[r2SCAN on HSE06 geometries] β-N4Si3, B–Hf complex (BSi–HfSi), charge 0, spin 1/2, about Cs symmetry, nucleus: Si with 4 N at 1.73 to 1.76 Å, 3.2 Å from the atom with the most spin, mean of 2 alike (remark: the isotropic part lacks core polarization): isotropic ²⁹Si hyperfine parameter A_iso = 5.61 MHz, anisotropic part b of the silicon-29 hyperfine interaction (where A∥ = a + 2b) = -0.60 MHz